DFT results

Compound	Space group	Theory	Heat of formation [eV/atom]
BaCo(SeO3)2	C2/c, #15	r2SCAN+U	-1.60
Cs2Ag2TiTe4	C222, #21	r2SCAN+rVV10	-0.87
Y5Ag	C2/m, #12	DFT-r2SCAN	-0.05
PrTbO2Br2	P4mm, #99	r2SCAN+rVV10	-3.23